First-principles data

## amorphous InGaZnO4, O atom (bonded to 2 In, 1 Ga and 1 Zn; 2.75 Å from the defect) at an O vacancy holding two H (charge 0; as two H on metals; the missing O was bonded to 2 Ga and 1 Zn; nearest metals Ga at 1.9 Å, Zn at 2.1 Å, Ga at 2.5 Å, Ga at 3.1 Å and Zn at 3.4 Å)
HSE06 on r²SCAN geometries results
remark: such values missed their lab check; a learned potential made the glass
oxygen-17 quadrupolar coupling C_Q: -2.66 MHz

## α-cristobalite SiO2(101) with 4.9 single silanols per nm², band of the O-H stretch of weakly hydrogen-bonded OH bonded to Si (one mode per cell) at the reacting site before the step O-H* + Hf(NEtMe)4 → O-Hf(NEtMe)3* + HNEtMe, 1.6 nm² cell
r²SCAN+rVV10 results
remark: such values missed their lab check in r2SCAN+rVV10
wave number (harmonic): 3697 1/cm
harmonic frequency ω of the deuterated analog (D for H): 2693 1/cm